Simulation summary

Task: estimate the r2SCAN result for tetragonal BrNTh (P4/nmm).
Answer: elastic constant C44 23.80 GPa, Poisson's ratio (Voigt–Reuss–Hill average) 0.188, longitudinal wave speed cL in a polycrystal 3.036 km/s, transverse elastic wave velocity in the polycrystal 1.882 km/s and elastic Debye temperature θD 218.9 K

Task: estimate the MACE-MPA-0 (machine-learned potential) result for Zr2CS MAX phase (P63/mmc).
Answer: formation energy -1.38 eV/atom

Q: What does r2SCAN give for Rb2Li2SeS (P21/m) (2 + 2 superlattice)?
A: The conduction-band effective mass is 0.32 m_e.

Task: estimate the PBEsol result for monoclinic SSe2TeZn4 (Pm) (2 + 2 superlattice).
Answer: mass density 5.269 g/cm^3, mean nearest-neighbour distance 2.410 Å, a 6.926 Å, unit-cell parameter b 4.008 Å, lattice parameter c 13.15 Å and angle between the a and c axes of the conventional cell 90.03 °

Q: What does SevenNet-0 (machine-learned potential) give for orthorhombic NbO8Sc2Ta (Pmmm) (1 + 1 superlattice)?
A: The formation energy is -3.10 eV/atom.

Q: What does WC give for rhombohedral CdS2Sn (R-3m)?
A: The calculated energy gap is 0.20 eV.

Q: What does PBEsol+D3 give for a 2D sheet of GeSSe (two layers, turned 180°, S over S) (remark: doubtful)?
A: The workfunction is 5.67 eV.

Task: estimate the PBE result for Fe2CoAu (Pmmm).
Answer: cell volume per atom 13.3 Å³/atom

Task: estimate the PBEsol result for monoclinic Ge4PdPt3 (Pm).
Answer: mass density 12.66 g/cm^3, mean nearest-neighbour distance 2.486 Å, a 5.737 Å, unit-cell parameter b 3.673 Å, lattice parameter c 6.111 Å and angle between the a and c axes of the conventional cell 90.07 °

Q: What does WC give for Al4SbAsBi2 (P-4m2) (1 + 1 superlattice)?
A: The conduction-band effective mass is 0.04 m_e.

Q: What does PET-OMat-S (machine-learned potential) give for trigonal C4GePb2Si (P3m1) (1 + 1 superlattice)?
A: The Hill-averaged shear modulus GH is 84.08 GPa, the Young's modulus (Voigt–Reuss–Hill average) is 205.6 GPa and the maximum phonon frequency at Γ (simulation cell) is 819.0 1/cm.

Q: What does LDA give for wurtzite SeZn (P63mc)?
A: The conduction-band effective mass is 0.09 m_e.
When SeZn (F-43m) is measured, the electron mass is 0.16 m_e (298 K, density-of-states).